r2SCAN predicts that Hf3ZnN (Cmcm) has a ⟨ε2^inter⟩ (800–2500 nm) of 19.
r2SCAN gives Ti2TaRu (P4/mmm) a σ_abs/V for a small spherical nanoparticle in water at λ = 400–700 nm of 9.8 μm²/μm³ and a σ_abs/V for a small spherical nanoparticle in water at λ = 700–1350 nm of 4.5 μm²/μm³.
r2SCAN gives hexagonal Ga4Ge2In3 (P-62m) an avg. Bader vol. (In) of 22.8 Å3, an avg. Bader vol. (Ga) of 19.3 Å3 and an avg. Bader vol. (Ge) of 22.8 Å3.
r²SCAN+U predicts that monoclinic I5PPu4 (C2/m) has a magnetization M of 0.00 Bohr magnetons per atom.
r2SCAN predicts that tetragonal GaHf2Zn (P4/mmm) has a dNN(Hf–Ga) of 2.89 Å and a dNN(Hf–Zn) of 2.89 Å.
r2SCAN gives trigonal C2TiV3Zn2 (P3m1) a Fermi-level density of states of 0.65 per eV per atom.
r2SCAN gives BaTi3Nb4O17 (Cmcm) a computed smallest direct gap of 2.86 eV.
HSE06 predicts that monoclinic Br6CdCsRu (C2) has a computed smallest direct gap of 1.98 eV.
r2SCAN gives Sr2Au4SnGe3 (P-4m2) an imaginary part of the interband dielectric function at 3 eV of 11 and an imaginary part of the interband dielectric function at 5 eV of 6.3.
r2SCAN predicts that orthorhombic AuYZn2 (Cmcm) has a volume of 18.8 A^3/atom.
r2SCAN predicts that LiBi(BO3)2 (R-3) has a dNN(B–O) of 1.38 Å, a dNN(Bi–O) of 2.12 Å and a dNN(Li–O) of 2.17 Å.
r2SCAN gives Nb13Pd3 (Amm2) a ρλ product along the least favorable axis of 14.9 ×10⁻¹⁶ Ω m².
r2SCAN predicts that Ag3CrTi3S8 (R-3m) has a dNN(Cr–S) of 2.42 Å, a dNN(Ti–S) of 2.46 Å and a dNN(Ag–S) of 2.77 Å.
r2SCAN predicts that tetragonal Ca2GaIr4P3 (P-4m2) has an imaginary part of the interband dielectric function at 3 eV of 11 and an imaginary part of the interband dielectric function at 5 eV of 8.0.
r²SCAN+rVV10 predicts that Bi3InSe6 (Cmc21) has a Bi 6s orbital occupancy per atom of 2.0, a bismuth 6s band centre (filled states only, valence band top at zero) of -10.04 eV, a Bi 6p orbital occupancy per atom of 2.3, an In 5s orbital occupancy per atom of 1.0, an indium 5s band centre (filled states only, valence band top at zero) of -6.00 eV and an In 5p orbital occupancy per atom of 1.6.
r2SCAN predicts that Li3BO3 (P21/c) has a B 2p orbital occupancy per atom of 1.1, a boron 2p band centre (filled states only, valence band top at zero) of -4.09 eV, an O 2p orbital occupancy per atom of 5.2 and an oxygen 2p band centre (filled states only, valence band top at zero) of -2.34 eV.